According to HISS, an O vacancy with added N near the interface of orthorhombic HfO2(100) on amorphous SiO2 (0.3 Å into the orthorhombic HfO2 from interface 1) (remark: one site in one model; a metastable level in HSE06; includes a wider rearrangement of the stack; the same calculation in HSE06 missed its lab check) has a thermodynamic transition level (+2/+1) with respect to the valence band maximum of orthorhombic HfO₂ of 2.76 eV and a thermodynamic transition level (+1/0) with respect to the valence band maximum of orthorhombic HfO₂ of 2.58 eV.